Q: What does G0W0@r2SCAN, before the exciton give for strontium orthosilicate (No. 62)?
A: The calculated Eg (G0W0, no excitonic correction) is 6.40 eV.

Q: What does G0W0@r2SCAN, before the exciton give for magnesium germanium arsenide (No. 122)?
A: The calculated Eg (G0W0, no excitonic correction) is 1.70 eV.

Q: What does G0W0@r2SCAN, before the exciton give for ScAsO₃ (No. 11)?
A: The calculated Eg (G0W0, no excitonic correction) is 6.57 eV.

Task: estimate the G0W0@r2SCAN, before the exciton result for Na₂Mo₃Te₃O₁₆ (No. 5).
Answer: calculated Eg (G0W0, no excitonic correction) 4.23 eV

Q: What does G0W0@r2SCAN, before the exciton give for the barium lutetium telluride BaLu₂Te₄ (No. 62)?
A: The calculated Eg (G0W0, no excitonic correction) is 1.80 eV.

Q: What does G0W0@r2SCAN, before the exciton give for Mg5Te4S (I-4m2)?
A: The calculated Eg (G0W0, no excitonic correction) is 3.93 eV.

Q: What does G0W0@r2SCAN, before the exciton give for ilmenite-type magnesium metagermanate?
A: The calculated Eg (G0W0, no excitonic correction) is 7.01 eV.

Q: What does G0W0@r2SCAN, before the exciton give for magnesium orthogermanate (No. 227)?
A: The calculated Eg (G0W0, no excitonic correction) is 6.53 eV.

Task: estimate the G0W0@r2SCAN, before the exciton result for La2ZnO4 (Cmce).
Answer: calculated Eg (G0W0, no excitonic correction) 4.07 eV

Q: What does G0W0@r2SCAN, before the exciton give for lithium scandate (No. 141)?
A: The calculated Eg (G0W0, no excitonic correction) is 6.78 eV.

Task: estimate the G0W0@r2SCAN, before the exciton result for RuO4 (P-43n).
Answer: calculated Eg (G0W0, no excitonic correction) 4.86 eV

Task: estimate the G0W0@r2SCAN, before the exciton result for the zinc tungsten nitride Zn₃WN₄ (No. 31).
Answer: calculated Eg (G0W0, no excitonic correction) 3.82 eV